formula  case  theory  remark  initial-state ΔEB(Y 3d) w.r.t. perfect crystal (one atom at r = 4.0 Å from defect center, higher-valued of 2 site types at this r) [eV]
cubic yttrium oxide  H_i–F_O center, in the q = 0 charge state  r²SCAN  such values missed their lab check, which had only other elements  0.29